Computed values

r²SCAN+rVV10 gives the band of the O-H stretch of weakly hydrogen-bonded OH bonded to Si (the higher in wavenumber of 2 such; one mode per cell) at the reacting site after the step Mg-O-H* + HfCl4 → Mg-O-HfCl3* + HCl (earlier: MgCp2 binds at O-H and loses Cp as CpH, then H2O replaces the grafted group's Cp with OH, releasing CpH) on α-cristobalite SiO2(101) with 4.9 single silanols per nm² (1.6 nm² cell) (remark: such values missed their lab check in r2SCAN+rVV10; the product may have lower forms; rough for a hydrogen-bonded group) a Morse-corrected vibrational frequency of 3594 cm-1.